MACE-MPA-0 (machine-learned potential) predicts that Hf3Zr2Mn in Cmmm has a frequency of the lowest Γ-point optical mode (negative values denote imaginary frequencies) of 49.04 cm⁻¹. Stillinger-Weber (force field) predicts that tetragonal ordered Hg0.75Zn0.25Te in I-42m, #121 has a frequency of the lowest Γ-point optical mode (negative values denote imaginary frequencies) of 56.49 cm⁻¹. DFT (PBEsol) gives MgZr3Rh4 in R-3m a frequency of the lowest Γ-point optical mode (negative values denote imaginary frequencies) of 79.38 cm⁻¹. DFT (PBEsol) predicts that cubic Ru6Hf2C in Fm-3m, #225 has a frequency of the lowest Γ-point optical mode (negative values denote imaginary frequencies) of 98.43 cm⁻¹. DFT (PBEsol) gives tetragonal AuLaBa2 in P4mm, #99 a frequency of the lowest Γ-point optical mode (negative values denote imaginary frequencies) of 32.57 cm⁻¹. EAM (force field) gives Pt8Ag in P-31m a frequency of the lowest Γ-point optical mode (negative values denote imaginary frequencies) of 63.51 cm⁻¹. EAM (force field) predicts that monoclinic Al4Cu2Co in C2/m, #12 (remark: doubtful: it relaxed to a cell whose proportions differ from the given one's by over 8%) has a frequency of the lowest Γ-point optical mode (negative values denote imaginary frequencies) of 90.63 cm⁻¹. DFT (PBEsol) predicts that orthorhombic AlInBP3 in Imm2, #44 has a frequency of the lowest Γ-point optical mode (negative values denote imaginary frequencies) of 77.56 cm⁻¹. PET-MAD-S 1.6 (machine-learned potential) gives cubic Cs2PoAt6 in Fm-3m, #225 a frequency of the lowest Γ-point optical mode (negative values denote imaginary frequencies) of 24.72 cm⁻¹. PET-OMat-S (machine-learned potential) predicts that tetragonal VMnYSi2 in I-4m2, #119 has a frequency of the lowest Γ-point optical mode (negative values denote imaginary frequencies) of 80.82 cm⁻¹. DFT (PBEsol) predicts that orthorhombic Co2IrCr in Cmcm, #63 has a frequency of the lowest Γ-point optical mode (negative values denote imaginary frequencies) of 108.7 cm⁻¹. MACE-MPA-0 (machine-learned potential) gives tetragonal Ir8Fe in I4/mmm, #139 a frequency of the lowest Γ-point optical mode (negative values denote imaginary frequencies) of 110.9 cm⁻¹. DFT (PBEsol) gives tetragonal BaHAt in P4/nmm, #129 a frequency of the lowest Γ-point optical mode (negative values denote imaginary frequencies) of 50.71 cm⁻¹. PET-OMAD-S (machine-learned potential) gives rhombohedral Zr4Hf2Sc in R-3m, #166 a frequency of the lowest Γ-point optical mode (negative values denote imaginary frequencies) of 29.59 cm⁻¹. PET-MAD-S 1.6 (machine-learned potential) predicts that PtCu3Zn in C2/m has a frequency of the lowest Γ-point optical mode (negative values denote imaginary frequencies) of 60.62 cm⁻¹. DFT (PBEsol) predicts that cubic Zn2PtCo in Fm-3m, #225 has a frequency of the lowest Γ-point optical mode (negative values denote imaginary frequencies) of 162.6 cm⁻¹. DFT (PBEsol) predicts that rhombohedral ordered AlP0.2Sb0.8 in R3m, #160 has a frequency of the lowest Γ-point optical mode (negative values denote imaginary frequencies) of 37.81 cm⁻¹. PET-OMat-S (machine-learned potential) gives tetragonal ZnCo2Y3 in P4/mmm, #123 a frequency of the lowest Γ-point optical mode (negative values denote imaginary frequencies) of 57.91 cm⁻¹. DFT (PBEsol) predicts that hexagonal AlAuCa in P-62m, #189 has a frequency of the lowest Γ-point optical mode (negative values denote imaginary frequencies) of 63.69 cm⁻¹. PET-OMat-S (machine-learned potential) gives monoclinic Cu5Pt7 in C2/m, #12 a frequency of the lowest Γ-point optical mode (negative values denote imaginary frequencies) of 53.60 cm⁻¹. MACE-MPA-0+D3(BJ) (machine-learned potential) predicts that monoclinic VMg2I6 in C2/m, #12 has a frequency of the lowest Γ-point optical mode (negative values denote imaginary frequencies) of 44.65 cm⁻¹. DFT (PBEsol) gives tetragonal TiZr2Ge2 in P4/mbm, #127 a frequency of the lowest Γ-point optical mode (negative values denote imaginary frequencies) of 113.5 cm⁻¹. DFT (PBEsol) gives tetragonal NiRuCaSi2 in I-4m2, #119 a frequency of the lowest Γ-point optical mode (negative values denote imaginary frequencies) of 194.2 cm⁻¹. DFT (PBEsol) predicts that PtAu3In2 in C2/m has a frequency of the lowest Γ-point optical mode (negative values denote imaginary frequencies) of 32.32 cm⁻¹.